α-Co$_{2}$Si by r2SCAN+rVV10 => DOS near E$_{F}$ (about ±0.4 eV) 0.665 states/eV per atom, spin polarization ratio near the Fermi energy -32.09 %, largest atomic spin magnetic moment 1.076 Bohr magnetons